First-principles data

We ran r²SCAN on InAu4Pd3 in #71 and found that its volume is 16.7 Å³/atom.